DFT results

Q: What does PBEsol on rescaled r2SCAN geometries give for an added oxygen atom in amorphous Ti37Al27C36 (in one cell, at the most stable site, with nearby atoms Al 1.78, Al 1.79, Ti 1.99 Å away, without zero-point energy) (remark: not checked against measurements; a learned potential made the glass)?
A: The energy change per atom on dissolving from triplet O2 gas into the most stable site is -4.13 eV.

Q: What does r²SCAN give for an extra N atom in amorphous Ta4N5 (mean over cells, without zero-point energy) (remark: not checked against measurements; the glass itself settled at a site, which makes this unsure; a most stable site has a host atom moved to another place, and a lower one may have been missed; a learned potential made the glass)?
A: The solution energy per atom at the most stable site relative to N2 gas is -1.82 eV.

Task: estimate the RPBE on rescaled r2SCAN geometries result for an added carbon atom in amorphous Ta2N (in one cell, at the most stable site, with nearby atoms Ta 2.12, Ta 2.16, Ta 2.18, Ta 2.20, Ta 2.27, Ta 2.42 Å away, without zero-point energy) (remark: not checked against measurements; a learned potential made the glass).
Answer: solution energy at the most stable site (per atom, from diamond) -0.99 eV

Q: What does r²SCAN give for an added chlorine atom in amorphous TaN (in one cell, at the most stable site, with nearby atoms Ta 2.45, Ta 2.53, N 2.58, N 2.74, Ta 2.75, N 2.76, Ta 2.78 Å away, without zero-point energy) (remark: not checked against measurements; a learned potential made the glass)?
A: The solution energy per atom at the most stable site relative to Cl2 gas is -1.01 eV.

Task: estimate the r²SCAN result for an extra O atom in amorphous Ti42Si8N50 (in one cell, at the most stable site, with nearby atoms Si 1.66, Ti 1.91, Ti 2.32 Å away, without zero-point energy) (remark: not checked against measurements; a learned potential made the glass).
Answer: energy change per atom on dissolving from triplet O2 gas into the most stable site -4.62 eV

Task: estimate the r²SCAN result for an added oxygen atom in amorphous Ta36Si14N50 (mean over cells, without zero-point energy) (remark: not checked against measurements; the glass itself settled at a site, which makes this unsure; a cell of the glass isn't fully settled; a learned potential made the glass).
Answer: energy change per atom on dissolving from triplet O2 gas into the most stable site -4.20 eV